Simulation summary

Calculations on tungsten diffusing by the vacancy mechanism in Ag in Fm-3m (Ag-site substitutional–vacancy pair, vacancy also on the Ag site) with PBEsol on r²SCAN geometries (remark: the same calculation in r2SCAN missed its lab check on differences between solutes) yield an activation energy of diffusion with equilibrium vacancies of 2.40 eV and an activation energy of diffusion at a fixed vacancy concentration of 1.41 eV.